DFT results

With revTPSS, we obtain for Mg$_{2}$PbZn$_{2}$Te$_{5}$ (I$\bar{4}$m2) (remark: doubtful: it includes the strain energy of another functional's geometry) a formation energy of -0.49 eV/atom.
With DFT-r2SCAN, we obtain for HfSi$_{6}$C$_{3}$Ge$_{4}$ (R3m) a formation energy of 0.20 eV/atom.
Calculations on PbNiPt2O6 (Cmmm) with DFT-PBEsol yield a formation energy of -0.75 eV/atom.
With LAK, we obtain for KNaZn$_{3}$O$_{4}$ (Cm) (remark: doubtful: it includes the strain energy of another functional's geometry) a formation energy of -1.71 eV/atom.
With DFT (LDA), we obtain for In$_{2}$C$_{3}$N$_{6}$ (C2/m) (remark: doubtful: it includes the strain energy of another functional's geometry) a formation energy of 0.01 eV/atom.
With optB88-vdW, we obtain for In5AsSb4 (R3m) a formation energy of -0.11 eV/atom.
Calculations on MnSe (Cmcm) with DFT-r2SCAN (remark: not the ground state) yield a formation energy of -0.86 eV/atom. In the lab, MnSe (Fm-3m) shows a formation enthalpy of -37 kcal/mol (298 K).
With DFT-r2SCAN, we obtain for Ti3Pd4Si4 (Immm) a formation energy of -0.74 eV/atom.
Calculations on Hg$_{5}$STe$_{4}$ (Imm2) with PET-OMat-S+D3(BJ) (machine-learned potential) yield a formation energy of -0.10 eV/atom.
Calculations on HfSnS$_{3}$Se (Cm) with HSE06+D3(BJ) (remark: doubtful: it includes the strain energy of another functional's geometry) yield a formation energy of -1.09 eV/atom.
Calculations on Gd3Fe5O12 (Ia-3d) with DFT-r2SCAN yield a formation energy of -2.43 eV/atom.
With SevenNet-0 (machine-learned potential), we obtain for MnRh2Sb (I4/mmm) (remark: doubtful: it relaxed to a cell whose proportions differ from the given one's by over 8%) a formation energy of -0.38 eV/atom.
Calculations on TaSe$_{2}$ (R$\bar{3}$m) with HSE06+D3(BJ) yield a formation energy of -0.89 eV/atom.
Calculations on SiGa (I$\bar{4}$m2) with revTPSS (remark: doubtful: it includes the strain energy of another functional's geometry) yield a formation energy of 0.18 eV/atom.
Calculations on Zr$_{2}$RuSi$_{3}$ (P6$_{3}$/mmc) with SevenNet-0 (machine-learned potential) yield a formation energy of -0.78 eV/atom.
With DFT-r2SCAN, we obtain for BeHg$_{3}$Te$_{4}$ (P$\bar{4}$m2) a formation energy of -0.22 eV/atom.
Calculations on HfTiSi (P4/nmm) with DFT (LDA) (remark: doubtful: it includes the strain energy of another functional's geometry) yield a formation energy of -0.78 eV/atom.
With vdW-DF2, we obtain for K4Co7O16 (P21) a formation energy of -1.36 eV/atom.
With DFT-PBEsol, we obtain for Hf$_{4}$Ru$_{5}$Li (P4/mmm) a formation energy of -0.50 eV/atom.
With DFT-PBEsol, we obtain for BaHfSn$_{2}$O$_{6}$ (P4mm) a formation energy of -2.45 eV/atom.
With DFT-PBEsol, we obtain for intermetallic Mg4La2NdAg4 (Immm, #71) a formation energy of -0.19 eV/atom.
Calculations on Ti$_{2}$Ir$_{3}$Ru$_{3}$ (P$\bar{3}$m1) with DFT-PBEsol yield a formation energy of -0.44 eV/atom.
With DFT-r2SCAN, we obtain for ZnMgAsO4F (C2/c) a formation energy of -2.13 eV/atom.
Calculations on ZnBi$_{2}$O$_{4}$ (C2/m) with MACE-MPA-0 (machine-learned potential) yield a formation energy of -1.28 eV/atom.
Calculations on Hf$_{4}$PbC$_{2}$As (P$\bar{6}$m2) with DFT-PBEsol yield a formation energy of -0.90 eV/atom.
With MACE-MPA-0 (machine-learned potential), we obtain for Hf$_{2}$ZrGeO$_{8}$ (Cmmm) a formation energy of -3.12 eV/atom.
With rev-vdW-DF2, we obtain for TaSnPtS$_{6}$ (P3m1) a formation energy of -0.69 eV/atom.
With vdW-DF, we obtain for Ca$_{3}$Cd$_{4}$In$_{2}$ (C2/m) (remark: doubtful: it includes the strain energy of another functional's geometry) a formation energy of -0.40 eV/atom.
Calculations on YZr$_{2}$Co$_{4}$Zn (R$\bar{3}$m) with TM (remark: doubtful: it includes the strain energy of another functional's geometry) yield a formation energy of -0.17 eV/atom.
With AM05, we obtain for Mg2MnAs2O8 (P-1) (remark: doubtful: it includes the strain energy of another functional's geometry) a formation energy of -1.63 eV/atom.
Calculations on TaTiW$_{2}$ (Pm$\bar{3}$m) with DFT-PBEsol yield a formation energy of 0.00 eV/atom.
With DFT-PBEsol, we obtain for Cu$_{4}$NpO$_{5}$ (I4/m) a formation energy of -1.10 eV/atom.